Computed values

1. Cs₂NaTiBr₆(110) surface (Fm-3m), 15.4 Å film: HSE calculated band gap 2.19 eV
2. NbW2MoS8 (Imm2), neutral S vacancy (site 2 of 4), 24-atom cell, from the pure elements: HSE06+D3(BJ) (remark: doubtful: it includes the strain energy of another functional's geometry) formation energy 3.35 eV
3. CsKIn₂I₄ (P2/m), neutral iodine vacancy (V_I) (next to 1 Cs, 3 In and 2 K), 32-atom cell: DD-RSH-CAM calculated widest gap near the Fermi level 1.709 eV, calculated gap between filled and empty levels 1.677 eV, net spin moment of the cell 1 μB, largest spin moment on one atom 0.158 μB
4. Sr₂VNbO₆ (C2/m), substitutional lanthanum impurity at the strontium site (La_Sr), 1 in 6: GGA-PBEsol substitution energy -0.39 eV
5. Ca₂Pd₆Ga (C2/m), substitutional zinc impurity at the palladium site (Zn_Pd) (11-fold site), 1 in 24: r²SCAN substitution energy -0.17 eV
6. fluorite PaO₂(110) surface, 5.7 Å film: r²SCAN work function 1.94 eV
7. LiZnCl₃, neutral chlorine vacancy (V_Cl) (2-fold site) in a sheet, 40-atom cell: HISS (remark: doubtful) electron affinity 4.60 eV
8. CaFeSn3 (I4mm), (100) surface, 4.7 Å film: GGA-PBEsol work function 4.04 eV
9. GaAl₃P₂As₂(11-20) surface (P3m1), 9.8 Å film: HISS calculated band gap 2.44 eV
10. In2Ga2Se3Te (Pm): HSE06+D3(BJ) calculated widest gap near the Fermi level 1.055 eV, calculated gap between filled and empty levels 1.055 eV
11. La₈As₃P₃N (R-3m), neutral lanthanum vacancy (V_La) (5-fold site), 30-atom cell: GGA-PBEsol density of states within about 0.4 eV of the Fermi level 0.441 states/eV per atom
12. NbTi₂Si₂C₅ (P3m1), substitutional antimony impurity at the silicon site (Sb_Si) (site 1 of 2), 1 in 8: r2SCAN+SOC density of states within about 0.4 eV of the Fermi level 0.329 states/eV per atom
13. Mg₂Ir₃Zn₆, (100) thin film, about 9 Å thick (on the ordered crystal's own axes), with Cd for the outermost Mg: LDA density of states within about 0.2 eV of the Fermi level 0.434 states/eV per atom
14. NiCu (Pnma): HSE magnetic moment 0.46 μB/atom
15. Co₂AlSi₂ (P-3m1), substitutional antimony impurity at the cobalt site (Sb_Co), 1 in 12: HISS density of states within about 0.4 eV of the Fermi level 0.153 states/eV per atom
16. CaZnSn (F-43m), substitutional cadmium impurity at the tin site (Cd_Sn), 1 in 8: r²SCAN substitution energy 1.20 eV